Calculated properties

In₈P₇N in P3m1 by r2SCAN => alloy formation enthalpy from the P63mc parent compounds InN and InP 49.18 meV per atom